trigonal B3GaN3P(11-20) surface (P3m1), slab thickness = 7.2 Å; optPBE-vdW; computed band gap 0.80 eV
tetragonal intermetallic HfTa5Mo4 (P4/mmm); r2SCAN+SOC; computed band gap 0.00 eV
tetragonal intermetallic Ti2TaFe(110) surface (P4/mmm), slab thickness = 8.4 Å; r²SCAN; computed band gap 0.00 eV
baddeleyite-type NOTa(100) surface, slab thickness = 9.8 Å; r²SCAN; computed band gap 1.99 eV; vs measured: bulk NOTa (P21/c): band gap 2.29 eV